self-trapped holes (a peroxide at charge +2) in amorphous In-Ga-Zn oxide (In:Ga:Zn = 4:2:3) was studied in HSE06 (remark: a learned potential made the glass; not checked against measurements, and a related check on crystals missed), where its standard deviation among valence-band-edge sites of the +2/0 charge-state transition level equals 0.17 eV and its standard deviation of the (+2/0) charge transition level above the VBM, across sites at the top of the valence band equals 0.15 eV.